Calculated properties

low-density non-crystalline InGaZnO<sub>4</sub> (mass density 4.75 g/cm³), O atom (bonded to 3 Ga at 1.90 to 1.97 Å), defect-free, quenched sample 1 by r²SCAN with semicore states (remark: such values missed their lab check; a learned potential made the glass) → oxygen-17 quadrupolar coupling C_Q 5.10 MHz
a-In–Ga–Zn–O with cation ratio In:Ga:Zn = 2:2:1, O atom (bonded to 2 In and 2 Zn at 1.94 to 2.15 Å), defect-free, quenched sample 8 by r2SCAN meta-GGA (remark: such values missed their lab check; a learned potential made the glass) → oxygen-17 quadrupolar coupling C_Q -2.69 MHz, electric field gradient asymmetry parameter 0.77
non-crystalline In<sub>2</sub>O<sub>3</sub>, O atom (bonded to 4 In; 2.68 Å from the defect) at interstitial H (charge -1; as H on metal; nearest metals In at 1.8 Å, In at 2.3 Å, In at 2.5 Å, In at 2.5 Å and In at 3.2 Å) by LAK on r²SCAN geometries (remark: such values missed their lab check; a learned potential made the glass; usually not the lowest form at this charge) → oxygen-17 quadrupolar coupling C_Q -1.58 MHz
a-In–Ga–Zn–O with cation ratio In:Ga:Zn = 2:1:1, O atom (bonded to 2 In and 2 Zn; 3.21 Å from the defect) at interstitial H (charge -1; as H on metal; nearest metals Zn at 1.7 Å, In at 2.0 Å, Ga at 2.7 Å, In at 3.2 Å and In at 3.3 Å) by LAK on r²SCAN geometries (remark: such values missed their lab check; a learned potential made the glass; usually not the lowest form at this charge) → oxygen-17 quadrupolar coupling C_Q -1.73 MHz
a-In–Ga–Zn–O with cation ratio In:Ga:Zn = 1:1:4, O atom (bonded to 1 In, 1 Ga and 2 Zn; 3.86 Å from the defect) at interstitial H (charge -1; as a hydroxyl; nearest metals In at 2.5 Å, Zn at 2.7 Å, Zn at 2.7 Å, Zn at 2.7 Å and Zn at 2.7 Å) by LAK on r²SCAN geometries (remark: such values missed their lab check; a learned potential made the glass; metals trap two of the electrons, and in HSE06 such forms are almost never as stable as charge +1; includes a lasting rearrangement of the glass) → oxygen-17 quadrupolar coupling C_Q -3.45 MHz
amorphous indium gallium oxide with an atomic In:Ga ratio of 2:1, O atom (bonded to 3 In at 2.03 to 2.12 Å), defect-free, quenched sample 1 by LAK on r²SCAN geometries (remark: such values missed their lab check; a learned potential made the glass) → oxygen-17 quadrupolar coupling C_Q 4.69 MHz
amorphous indium gallium oxide with an atomic In:Ga ratio of 3:1, O atom (bonded to 2 In and 1 Ga; 3.00 Å from the defect) at an O vacancy holding one H (charge -1; as H on metal; the missing O was bonded to 4 In; nearest metals Ga at 1.6 Å, In at 2.2 Å, In at 2.3 Å, In at 2.6 Å and In at 3.7 Å) by r2SCAN meta-GGA (remark: such values missed their lab check; a learned potential made the glass; it may ionize in a larger cell; metals trap two of the electrons, and in HSE06 such forms are almost never as stable as charge +1) → oxygen-17 quadrupolar coupling C_Q 3.90 MHz, electric field gradient asymmetry parameter 0.40
a-In–Ga–Zn–O with cation ratio In:Ga:Zn = 1:3:2, O atom (bonded to 3 Ga at 1.86 to 1.93 Å), defect-free, quenched sample 5 by HSE06 on r²SCAN geometries (remark: such values missed their lab check; a learned potential made the glass) → oxygen-17 quadrupolar coupling C_Q 5.94 MHz